DFT results

With PET-MAD-S 1.6 (machine-learned potential), we obtain for the (100) surface of Sc5InN6 in C2/m (film thickness 14.3 Å) a surface energy of 2.95 J/m². With PBEsol, we obtain for the (100) surface of HfCoNiSi2 in I-4m2 (film thickness 7.5 Å) (remark: doubtful: it includes the strain energy of another functional's geometry) a surface energy of 2.55 J/m². Calculations on the (100) surface of CdHgZnTe3 in Imm2 (film thickness 9.0 Å) with LDA (remark: doubtful: it includes the strain energy of another functional's geometry) yield a surface energy of 0.32 J/m². Calculations on the (10-11) surface of ilmenite cadmium titanium oxide (film thickness 13.0 Å) with r²SCAN (remark: doubtful: it includes the strain energy of another functional's geometry) yield a surface energy of 1.20 J/m². Calculations on the (11-20) surface of HgZnSSe in P3m1 (film thickness 4.1 Å) with MACE-MPA-0 (machine-learned potential) yield a surface energy of 0.15 J/m². Calculations on the (010) surface of ordered GeS0.2Te0.8 in Cm (film thickness 8.2 Å) with PBE (remark: doubtful: it includes the strain energy of another functional's geometry) yield a surface energy of 0.16 J/m². Calculations on the (100) surface of TiGeO4 in Imm2 (film thickness 7.4 Å) with PET-OMat-S (machine-learned potential) yield a surface energy of 0.36 J/m². Calculations on the (010) surface of CaSn in Cmcm (film thickness 5.7 Å) with MACE-MPA-0 (machine-learned potential) yield a surface energy of 0.42 J/m².